formula; symmetry; system; functional; remark; result
trigonal Si6CGe5; P3m1; vanadium atom occupying a silicon lattice site (site 6 of 6), 1/18 substitution; SevenNet-l3i5 (machine-learned potential); -; substitution energy 2.16 eV
r-BN; R3m; sheet, 2 layers; DFT (PBEsol); doubtful; ionization energy 5.94 eV